{"compound": "SrYSi4", "space_group": "I-4m2", "system": "on the lattice of SrYAl4", "method": "DFT (PBEsol)", "lowest zone-center optical phonon frequency (negative if imaginary) [1/cm]": 79.71}
{"compound": "Zr4GaZnC2", "space_group": "P-6m2", "method": "HSE03", "lowest zone-center optical phonon frequency (negative if imaginary) [1/cm]": 53.70}